DFT results

the reaction MoP(PF3)4* → MoP(PF3)3* + PF3* on Mo/N-terminated β-Mo2N(001) was studied in rev-vdW-DF2 (remark: this method puts whole depositions too far uphill; a pose with a barely broken bond is lower), where its reaction energy for separately adsorbed reactants and products equals -1.20 eV.
The recoil ejection of F from the surface of fluorinated rutile GeO2(110), with 5.6 terminal F and 5.6 bridging F per nm² (kick along the outward normal to the F atom, which has 1 F-Ge bond to the surface and is outermost, 1.07 nm² cell at 0 K) was studied in HSE06 on r2SCAN geometries (remark: not checked against measurements), where its unrelaxed removal energy of neutral F (all atoms fixed) equals 4.81 eV.
An O atom (bonded to 2 In and 2 Ga; 3.55 Å from the defect) at an O vacancy holding two H (charge 0; as two H on metals; the missing O was bonded to 2 In and 2 Ga; nearest metals Ga at 2.2 Å, Ga at 2.2 Å, In at 2.3 Å, In at 2.8 Å and In at 3.4 Å) in indium gallium oxide (amorphous, 1 In per 1 Ga) was studied in LAK on r2SCAN geometries (remark: such values missed their lab check; a learned potential made the glass), where its ¹⁷O QCC (C_Q) equals -3.15 MHz.
Within rev-vdW-DF2, the transfer of one iodine atom from CH3CH2I* to the surface, leaving C2H5*, on Rh(111) initially covered with 1.9 Cp rings/nm² (1.57 nm² cell) (remark: this method missed its lab check on clean surfaces' barriers) is found to have an Ea from the adsorbed reactant of 0.37 eV and a reverse barrier referenced to the products adsorbed separately of 1.69 eV.
Within LAK on r2SCAN geometries, an O atom (bonded to 4 Zn at 1.98 to 2.05 Å) in amorphous Ga-Zn oxide (Ga:Zn = 1:5) (defect-free, quenched sample 3) (remark: such values missed their lab check; a learned potential made the glass) is found to have a ¹⁷O QCC (C_Q) of -1.66 MHz.
Within r2SCAN+rVV10, an unsupported (111) nanosheet comprising 6 cationic layers of orthorhombic Pca21-Hf0.5Zr0.5O2 (polar axis c, Hf and Zr in alternate planes, with 1 × (OH⁻ added on the positive face and H⁺ added on the negative face), doped with 1 Ti for Hf per 45 Å² cell, dopants in the middle layers) (remark: not checked against measurements; sensitive to the arrangement of H; its sign can depend on which middle layer the dopants took) is found to have a doping-induced shift of the vacuum level at the positive polar face relative to that at the negative polar face of -0.06 eV.
An O atom (bonded to 1 In, 2 Ga and 1 Zn; 3.91 Å from the defect) at interstitial H (charge -1; as H on metal; nearest metals Zn at 1.6 Å, Zn at 1.8 Å, Ga at 2.5 Å, Zn at 3.1 Å and Zn at 3.3 Å) in amorphous 1:3:6 indium-gallium-zinc oxide was studied in r2SCAN (remark: such values missed their lab check; a learned potential made the glass; usually not the lowest form at this charge), where its ¹⁷O QCC (C_Q) equals 3.23 MHz and its EFG asymmetry parameter η equals 0.56.
An Y–vacancy defect pair (Y_Al–V_Al) in sapphire (Al2O3) (charge 0, spin 1/2, about C1 symmetry, nucleus: Y with 7 O at 2.09 to 2.83 Å, part of the defect, 7.11 Å from the atom with the most spin) was studied in DD-PBE0 on HSE06 geometries (remark: a lower, rearranged state exists; the isotropic part lacks core polarization), where its A_iso(⁸⁹Y) equals -0.03 MHz and its A_dip(⁸⁹Y) (A∥ = A_iso + 2A_dip) equals -0.02 MHz.
Within HSE06, a Si–Y defect pair (Si_La–Y_La) in hexagonal La2O3 (charge 0, spin 1/2, about Cs symmetry, nucleus: La with 7 O at 2.39 to 2.88 Å, 3.69 Å from the atom with the most spin, mean of 2 alike) (remark: this charge is never the stable one) is found to have a net unpaired spin inside the atomic Voronoi polyhedron of 0.117 electrons, a Ns↑ − Ns↓ in the atom's PAW sphere of 0.001 electrons, a PAW-sphere p spin population of the atom of 0.005 electrons, an integrated d spin density inside the atomic PAW sphere of 0.045 electrons and a Nf↑ − Nf↓ in the atom's PAW sphere of 0.011 electrons.
adsorbed Cl atom on AlCl-precovered Ir(111), AlCl precoverage 4.8 × 10¹⁴ cm⁻² (1.03 nm² cell) was studied in rev-vdW-DF2, where its sum of net atomic Bader charges over the adsorbate equals -0.37 e, its adsorption-induced work function change equals -0.01 eV and its harmonic ν_max of the adsorbate equals 221 cm^-1.
Within rev-vdW-DF2//r2SCAN+rVV10, the etch step (*Si)2(*SiCl)SiCl + Br(g) → Si-Br-Si, with the radical bridging the two atoms whose bond has parted (Br• breaking the Si-Si dimer bond) on Si(100)-(2×1), with one Cl on each dimer atom (1.18 nm² cell) (remark: r2SCAN+rVV10 missed its lab check on barriers; a barrierless path may exist; other bonds change too; semilocal DFT tends to lower or remove radicals' barriers; the path was followed in a higher electronic state; the saddle covers only part of the step) is found to have an energy barrier from the adsorbed state of 0.04 eV.
A free-standing wire, 1.14 nm across and running along [110], of tetragonal TiAl (space group P4/mmm, no. 123) (indices of the four-atom cell, 18 atoms per repeat, as Al9Ti9, 300 K, current along the wire) was studied in PBEsol on rescaled r2SCAN geometries (remark: not checked against measurements), where its ballistic conductance Gb with EF shifted by -0.2 eV equals 7.71 G₀, its ballistic conductance Gb with EF shifted by -0.1 eV equals 9.21 G₀, its ballistic conductance Gb with EF shifted by +0.1 eV equals 6.36 G₀ and its ballistic conductance Gb with EF shifted by +0.2 eV equals 5.94 G₀.